Calculated properties

monoclinic MgCd3SSe3 in Pm, no. 6
functional: PET-OMAD-S (machine-learned potential)
modulus of rigidity (Hill average): 13.99 GPa
Young's modulus E in the Hill approximation: 38.45 GPa
polycrystalline Poisson's ratio ν (Hill average): 0.374